one fluorine atom introduced into the amorphous Ta$_{2}$N structure (energetically most favourable site in one cell, with tantalum neighbours 2.07, 2.09 and 2.51 Å away, ZPVE omitted) was studied in RPBE on rescaled r2SCAN geometries (remark: not checked against measurements; a site's energy may be too low, if the glass itself settled; a most stable site has a host atom moved to another place, and a lower one may have been missed; a learned potential made the glass), where its solution energy at the most stable site (per atom, from F2 gas) equals -3.09 eV.
one boron atom introduced into the amorphous Ti$_{60}$Ni$_{40}$ structure (mean across simulation boxes, uncorrected for zero-point motion) was studied in DFT (r2SCAN) (remark: not checked against measurements; a site's energy may be too low, if the glass itself settled; a most stable site has a host atom moved to another place, and a lower one may have been missed; a learned potential made the glass), where its solution energy at the most stable site (per atom, from α-rhombohedral B) equals -1.37 eV.
Within PBEsol on rescaled r2SCAN geometries, one chlorine atom introduced into the amorphous Ru$_{70}$Ta$_{30}$ structure (in one cell, at the most stable site, with nearby atoms Ru 2.32, Ru 2.35, Ru 2.46, Ta 2.50, Ta 2.59, Ta 2.62 Å away, without zero-point energy) (remark: not checked against measurements; a learned potential made the glass) is found to have a solution energy at the most stable site (per atom, from Cl2 gas) of 0.48 eV.
Within DFT (r2SCAN), one carbon atom introduced into the amorphous Ru$_{37}$Ta$_{37}$N$_{26}$ structure (mean across simulation boxes, uncorrected for zero-point motion) (remark: not checked against measurements; a cell of the glass isn't fully settled; a learned potential made the glass) is found to have a solution energy at the most stable site (per atom, from diamond) of -0.38 eV.
one fluorine atom introduced into the amorphous W$_{2}$C structure (one supercell, lowest-energy site, W at 2.01 and 2.16 Å and C at 2.45 Å, without ZPE) was studied in RPBE on rescaled r2SCAN geometries (remark: not checked against measurements; a most stable site has a host atom moved to another place, and a lower one may have been missed; a learned potential made the glass), where its solution energy at the most stable site (per atom, from F2 gas) equals -1.52 eV.
one helium atom introduced into the amorphous W$_{2}$N structure (in one cell, at the most stable site, with nearby atoms N 2.14, N 2.26, N 2.38, N 2.45, W 2.57, W 2.82, W 2.85, W 2.86, W 2.95, W 3.23, W 3.23, W 3.27 Å away, without zero-point energy) was studied in RPBE on rescaled r2SCAN geometries (remark: not checked against measurements; a cell of the glass isn't fully settled; a learned potential made the glass), where its solution energy at the most stable site (per atom, from He gas) equals 1.12 eV.
Within RPBE on rescaled r2SCAN geometries, an extra O atom in amorphous Ti42C17N41 (in one cell, at the most stable site, with nearby atoms Ti 1.87, Ti 1.99, Ti 2.01, Ti 2.25 Å away, without zero-point energy) (remark: not checked against measurements; a learned potential made the glass) is found to have a solution energy at the most stable site (per atom, from triplet O2 gas) of -3.10 eV.